Calculated properties

Crystal & Symmetry & Functional & Remark & Magnetic moment [μ_B/atom] \\
\hline
Sb2TeS2 & R3m & optB86b-vdW & - & 0.00 \\
Ag7Sn & P-6m2 & r2SCAN+rVV10 & - & 0.00 \\
Sr2ZnTeO6 & I4/m & DFT-r2SCAN & - & 0.00 \\
W15MoRh48 & Fmm2 & DFT-r2SCAN & - & 0.00 \\
BaLa2Ru & Pmmn & DFT-PBEsol & - & 0.00 \\
CaLaAl3O7 & P21 & DFT-r2SCAN & - & 0.00 \\
ScIn2S4 & C2/m & r2SCAN+rVV10 & - & 0.00 \\
Sc2Ti2O7 & Fd-3m & r2SCAN+D4 & - & 0.00 \\
BaHf7AsO16 & P1 & r2SCAN0 & the magnetic order is undecided & 0.04 \\
Sr7ZnAl16Si16O64 & P1 & DFT-r2SCAN & - & 0.00 \\
lead selenohypodiphosphate & P21/c & r2SCAN+rVV10 & - & 0.00 \\
manganese gallium oxide & Fd-3m & r2SCAN+U & - & 0.00 \\
Th4Pd15Zn & P4/mmm & BEEF-vdW & - & 0.00 \\
HfTa2B2 & Immm & DFT-r2SCAN & - & 0.00 \\
KPd2Sn & R-3m & DFT-r2SCAN & - & 0.00 \\
LaSc7In8Se16 & C2/m & HSEsol & - & 0.00 \\
YAg2In & Fm-3m & r2SCAN+rVV10 & - & 0.00 \\
Mn2Fe4GeSi & R-3m & DFT-r2SCAN & - & 0.00 \\
rutile-type osmium(IV) oxide & - & DFT-r2SCAN & - & 0.00 \\
SrCo7Pd24 & Pm-3m & DFT-r2SCAN & the magnetic order is undecided & 0.53 \\
Ni4CuZn3 & I4/mmm & DFT-r2SCAN & - & 0.00 \\
InNbS2 & P-6m2 & r2SCAN+rVV10 & - & 0.00 \\
AlAsO3 & Pnma & rev-vdW-DF2 & - & 0.00 \\
MgNi2Sb & Fm-3m & DFT-r2SCAN & - & 0.00 \\